{"compound": "Ho3Al5O12", "space_group": "Ia-3d", "method": "r²SCAN", "5d-projected electron count per Ho site in the occupied bands": 1.2, "centre of gravity of the occupied Ho 5d states with respect to the top of the valence band [eV]": -2.43, "3p-projected electron count per Al site in the occupied bands": 0.7, "centre of gravity of the occupied Al 3p states with respect to the top of the valence band [eV]": -3.15, "2p-projected electron count per O site in the occupied bands": 5.1, "centre of gravity of the occupied O 2p states with respect to the top of the valence band [eV]": -1.93}